Computed values

Crystal  Symmetry  Theory  Result
SnPb₂GeTe₄  Imma, No. 74  r2SCAN+rVV10  density 7.35 g/cm³; energy above competing phases 35 meV/atom; cohesive energy 3.27 eV/atom
InFeBiTe₄  P1̄, No. 2  r2SCAN+rVV10  volume 32.8 Å³/atom
GaLiI₄  P2₁/c, No. 14  r2SCAN+rVV10  bulk modulus 12 GPa
Au₄Cu₂La  P2₁/c, No. 14  r²SCAN  volume 18.3 Å³/atom